Simulation summary

[r2SCAN+rVV10] Ge1 Rh1 S3 (C2/m): hole effective mass along a = 0.20 m₀, hole effective mass perpendicular to the ab plane = 1.4 m₀, b-axis hole effective mass = 1.6 m₀
[DFT (r2SCAN)] Ba2 O6 Rh1 Sr1 (C2/m): effective mass of conduction electrons along a direction inclined 2° to the reciprocal lattice vector a* = 0.89 m₀, m_e* (2° from [001]) = 1.6 m₀, conduction-band effective mass along b = 1.7 m₀